{"compound": "ScSbSe₂Te", "space_group": "R3m, No. 160", "system": "freestanding sheet, 2-layer-thick film", "method": "vdW-DF-cx", "remark": "doubtful", "IP [eV]": 4.27}
{"compound": "Al₅As₂Sb₃(100) surface", "space_group": "I4̄m2, No. 119", "system": "8.5-Å-thick slab", "method": "hybrid DFT (HSE06)", "IP [eV]": 5.34}
{"compound": "β-gallium(III) nitride(110) surface", "system": "4.8-Å-thick slab", "method": "DFT (PBEsol)", "IP [eV]": 5.63, "lab value": "GaN (P63mc): ionisation energy = 7.5 eV (p-type; sum of electron affinity and band gap)"}
{"compound": "Ga2Al3P3As2", "space_group": "Cm", "system": "(010) surface, 7.8 Å film", "method": "HSE06@PBE", "IP [eV]": 5.88}
{"compound": "LiSbSe₂", "system": "freestanding sheet", "method": "PBE0@PBE", "IP [eV]": 4.73}
{"compound": "rutile hafnium dioxide(001) surface", "space_group": "P4₂/mnm, No. 136", "system": "4.8-Å-thick slab", "method": "DFT (PBEsol)", "IP [eV]": 4.74}
{"compound": "BiSbSe2Te", "system": "sheet", "method": "DFT (r2SCAN)", "IP [eV]": 5.84}
{"compound": "HfSSe", "space_group": "P3m1, No. 156", "system": "freestanding sheet, 2-layer-thick film", "method": "PBE+D3(BJ)", "IP [eV]": 5.68}
{"compound": "rocksalt sodium iodide(110) surface", "system": "11.3-Å-thick slab", "method": "DFT (PBEsol)", "IP [eV]": 5.56, "lab value": "NaI (Fm-3m): ionisation energy = 7.26 eV (photoelectric threshold)"}
{"compound": "InN (indium(III) nitride)", "space_group": "F4̄3m, No. 216", "system": "(110) face, 10.6-Å-thick slab", "method": "MS2", "IP [eV]": 5.24}
{"compound": "monoclinic KO₃Cl(010) surface", "system": "14.0-Å-thick slab", "method": "PBE+D3", "IP [eV]": 6.75}
{"compound": "Ag₂BrI(112̄0) surface", "space_group": "R3m, No. 160", "system": "4.5-Å-thick slab", "method": "DFT (PBEsol)", "IP [eV]": 5.49}
{"compound": "ZnSiN2", "space_group": "R3m", "system": "(11-20) surface, 4.6 Å film", "method": "DFT (PBE)", "IP [eV]": 5.55}
{"compound": "NaBaBi(101̄0) surface", "space_group": "P6̄2m, No. 189", "system": "14.8-Å-thick slab", "method": "DFT (PBEsol)", "IP [eV]": 2.75}
{"compound": "Ge₅Si₂C(112̄0) surface", "space_group": "P3m1, No. 156", "system": "3.8-Å-thick slab", "method": "DFT (r2SCAN)", "IP [eV]": 5.15}
{"compound": "α-PbO2-type germanium oxide(100) surface", "system": "6.6-Å-thick slab", "method": "PBE+D3", "IP [eV]": 8.36}
{"compound": "CsRbAu₂Se₂", "system": "(010)-oriented film, thickness ≈ 11 Å, indices referred to the ordered cell, Na substituted for the outermost Rb", "method": "HSE06@PBE", "IP [eV]": 4.88}
{"compound": "M'-yttrium orthotantalate(010) surface", "space_group": "P2/c, No. 13", "system": "10.8-Å-thick slab", "method": "HSE06@PBE", "IP [eV]": 8.85}
{"compound": "GeBi₂Te₄", "space_group": "R3̄m, No. 166", "system": "freestanding sheet, 1L", "method": "r2SCAN+rVV10", "IP [eV]": 5.40}
{"compound": "Cd₂MgZnCl₈", "system": "freestanding sheet", "method": "HSE06@PBE", "IP [eV]": 8.96}
{"compound": "CrF₃ (chromium trifluoride)", "space_group": "R3̄c, No. 167", "system": "(101̄0) face, 7.1-Å-thick slab", "method": "AM05", "IP [eV]": 6.14}
{"compound": "half-Heusler ScNiSb(110) surface", "system": "10.7-Å-thick slab", "method": "DFT (r2SCAN)", "IP [eV]": 3.86}
{"compound": "WMoS₄", "space_group": "Pmmn, No. 59", "system": "freestanding sheet, 1L", "method": "DFT (PBE)", "IP [eV]": 5.77}
{"compound": "AlGaP₂(112̄0) surface", "space_group": "P3m1, No. 156", "system": "7.8-Å-thick slab", "method": "DFT (PBE)", "IP [eV]": 5.70}